Q: What does r²SCAN+SOC give for CHf2N2Zr in P3m1, no. 156 (+3% uniaxial strain along [11-20])?
A: The cell volume per atom is 12.3 Å³ per atom.

Q: What does PET-OMat-S (machine-learned potential) give for YScC in P2/m?
A: The cell volume per atom is 20.4 Å³ per atom.